Simulation summary

PBEsol run on NbNiAl2 (space group I-4m2) finished: density of states within about 0.2 eV of the Fermi energy = 0.846 states/eV per atom, Fermi-surface average of vF = 2.953 10⁵ m/s
PBE run on CoCu2Al2 (space group No. 44) finished: density of states within about 0.2 eV of the Fermi energy = 0.452 states/eV per atom
PBE run on In4S3Te3 (space group C2/m) finished: density of states within about 0.2 eV of the Fermi energy = 0.171 states/eV per atom
PBE run on RuSi (space group No. 194) finished: density of states within about 0.2 eV of the Fermi energy = 0.536 states/eV per atom, Fermi-surface average of vF = 2.294 10⁵ m/s, structural energy difference relative to the P213 form = 239.8 meV/atom
PBE run on TiTaCoAl (space group No. 47), shear strain of +2.25% between the [001] and [100] directions finished: density of states within about 0.2 eV of the Fermi energy = 1.043 states/eV per atom, Fermi-surface average of vF = 3.382 10⁵ m/s, elastic strain energy = 1.198 meV/atom, shear component of the stress tensor = 1.148 GPa
r2SCAN+rVV10 run on TaWS2Se2 (space group No. 156), +2.4% biaxial strain parallel to (0001) finished: density of states within about 0.2 eV of the Fermi energy = 0.413 states/eV per atom
WC run on MoN (space group No. 186) (remark: doubtful) finished: density of states within about 0.2 eV of the Fermi energy = 0.710 states/eV per atom, Fermi-surface average of vF = 3.788 10⁵ m/s
PBE run on BaLaSn2O6 (space group R32), at 12 GPa finished: density of states within about 0.2 eV of the Fermi energy = 0.106 states/eV per atom